Calculated properties

Mo(CO)6 adsorbed on a full inhibitor layer of benzotriazole (bound by benzotriazole + NH2* → C6H4N3* + NH3; 3.4 per nm²) on a-Si3N4 with 4.3 NH2/nm² and 4.3 NH/nm² (1.16 nm² of surface per supercell) was studied in rev-vdW-DF2//r²SCAN+rVV10 (remark: not checked against measurements; one patch of a glass that a learned potential made; the slab has a lower form), where its energy change on adsorption of the intact molecule (negative if bound) equals -0.50 eV.